| Formula | Space group | System | Functional | Remark | Result |
|---|---|---|---|---|---|
| trigonal Hf2S3Se5Zr2 | No. 156 | -1.5% isotropic strain within the (0001) plane | r²SCAN+D3(BJ) | - | total energy per atom referenced to zero strain 5.413 meV per atom; average in-plane normal stress (+ tensile, − compressive) -2.443 GPa |
| orthorhombic Cd2S3Se2Zn3 | No. 44 | +1% isotropic strain within the (010) plane | r²SCAN | - | total energy per atom referenced to zero strain 1.642 meV per atom; average in-plane normal stress (+ tensile, − compressive) 1.135 GPa |
| tetragonal Mg4SSe2Te | No. 115 | +0.8% [110] uniaxial strain | r²SCAN | - | total energy per atom referenced to zero strain 0.167 meV per atom; longitudinal stress in uniaxial tension (+) or compression (−) 0.251 GPa |
| Ni2In-type CoGeMn | - | +0.8% isotropic strain within the (10-10) plane | PET-OMat-S (machine-learned potential) | - | total energy per atom referenced to zero strain 1.136 meV per atom; average in-plane normal stress (+ tensile, − compressive) 1.790 GPa |
| CuAu-ordered CuInS2 | No. 115 | (110) plane strained biaxially by +3%, remaining dimensions unchanged | BEEF-vdW | - | total energy per atom referenced to zero strain 14.32 meV per atom; average in-plane normal stress (+ tensile, − compressive) 3.329 GPa |
| β-Bi2O11Ti4 | - | +2% isotropic strain within the (001) plane | r²SCAN | - | total energy per atom referenced to zero strain 8.340 meV per atom; average in-plane normal stress (+ tensile, − compressive) 5.386 GPa |
| tetragonal MgS2SeZn2 | No. 119 | under +2.25% shear between [110] and [001] | r²SCAN | - | total energy per atom referenced to zero strain 1.275 meV per atom; shearing stress (τ) 0.861 GPa |
| Sc2ZrIn | P4/mmm | -1% biaxial strain in the (001) plane | PET-OMAD-S (machine-learned potential) | doubtful: it relaxed to a cell whose proportions differ from the given one's by over 8% | total energy per atom referenced to zero strain 0.302 meV per atom; average in-plane normal stress (+ tensile, − compressive) -0.304 GPa |
| trigonal CdMgO3Zn | No. 164 | -3% [0001] uniaxial strain | PBEsol | - | total energy per atom referenced to zero strain 6.578 meV per atom; longitudinal stress in uniaxial tension (+) or compression (−) -6.470 GPa |
| monoclinic BrF3PdRbTl | No. 6 | +2% isotropic strain within the (001) plane | r²SCAN | - | total energy per atom referenced to zero strain 2.462 meV per atom; average in-plane normal stress (+ tensile, − compressive) 0.859 GPa |
| tiemannite (HgSe) | - | -1.5% [111] uniaxial strain | PBEsol | - | total energy per atom referenced to zero strain 1.146 meV per atom; longitudinal stress in uniaxial tension (+) or compression (−) -0.845 GPa |
| chalcopyrite-type Sb2SnZn | - | +3.6% isotropic strain within the (001) plane | r²SCAN | - | total energy per atom referenced to zero strain 16.95 meV per atom; average in-plane normal stress (+ tensile, − compressive) 2.292 GPa |